Calculated properties

clean (110) surface of copper, inhibitor layer of butanethiol (bound by BuSH → C4H9S* + ½ H2), grafting density 0.9 molecules/nm², 1.08 nm² simulation cell
functional: r2SCAN+rVV10
mean length of the S-Cu bonds to the surface: 2.23 Å
mean Bader charge of a molecule's largest adsorbed fragment: -0.38 e
change in the cell's dipole moment from the uninhibited surface (positive if its positive end points outward): 0.24 e Å

Mn + Re system (two neutral atoms in free space), ΔE = E_pair − ΣE_atom, lowest electronic state identified
functional: scalar-relativistic r2SCAN
remark: not checked against measurements
interaction energy (0.7 Å apart): 686.0 eV
interaction energy (0.8 Å apart): 380.9 eV
interaction energy (0.9 Å apart): 217.3 eV

4H-SiC (P6₃mc), cobalt incorporated on the carbon sublattice, 4H polytype, Co displaced from the quasi-cubic C site into a vacancy-interstitial-like configuration, q = -1
functional: r2SCAN meta-GGA
distance from Co to Si (the 4th to 5th nearest Si among the neighbors of Co and of its starting site): 2.41 Å
stretching force constant between Co and Si (the 4th to 5th nearest Si among the neighbors of Co and of its starting site): 2.4 eV/Å²
distance from Co to Si (the 6th nearest Si among the neighbors of Co and of its starting site): 2.44 Å
stretching force constant between Co and Si (the 6th nearest Si among the neighbors of Co and of its starting site): 1.8 eV/Å²
distance from Co to Si (the 7th nearest Si among the neighbors of Co and of its starting site): 3.49 Å
stretching force constant between Co and Si (the 7th nearest Si among the neighbors of Co and of its starting site): 0.0 eV/Å²

amorphous InGaZnO4 with 6.9 OH per nm², reaction MoO2Cl2 → MoO2Cl* + Cl* at a full inhibitor layer of aniline (bound by aniline + OH* → C6H6N* + H2O; 4.3 per nm²), 1.16 nm² cell
functional: r2SCAN+rVV10
remark: not checked against measurements; an unconfirmed saddle; one patch of a glass that a learned potential made; the slab has a lower form
transition-state energy (relative to the separated reactants): 0.04 eV
activation barrier (from the adsorbed state): 0.67 eV

HNMe2 adsorbed on Ge(100)-(2×1), with one H on each dimer atom, not dissociated, surface concentration 0.78E14 cm-2
functional: RPBE-D3//r2SCAN+rVV10
remark: not checked against measurements
adsorption energy (negative if bound): -0.29 eV

methylated amorphous SiO2 (a model of SiOCH), with 2.8 Si-CH3 and 1.4 OH per nm², bis(tert-butylimido)bis(dimethylamido)molybdenum adsorbed, 1.45 nm² cell
functional: r2SCAN+rVV10
remark: one patch of a glass that a learned potential made; the slab may have a lower form
shortest distance from the molecule's N to the surface's H: 1.71 Å
net Bader charge of the adsorbed molecule: 0.08 e

water attack facilitated by NH₃(aq) on the SiN_x model cluster Si(NH₂)₃-NHSiH₃ with rupture of the Si–N bond, microsolvated by 3 extra waters, 1 mol/L etchant, associative route
functional: r2SCAN-D4/SMD//B3LYP-D4
remark: this method missed its lab check; the change with temperature is unreliable; ωB97M-V's Si-N barriers are far below those from measured etch rates
log10 of the Eyring rate per bond in s⁻¹ (80 °C, 1 mol/L of etchant): 3.6

aqueous reaction HOOCCOOH + Si(OH)3(OAl(OH)2(H2O)) → Al(OH)2(OC(O)(C(O)(OH)))(H2O) + Si(OH)4, undissociated species, c = 1 mol/L, pure H2O as implicit solvent only
functional: ωB97M-V/C-PCM//B3LYP-D4
remark: checked against only a few measurements
Gibbs energy of reaction at 25 °C: -3.0 kJ/mol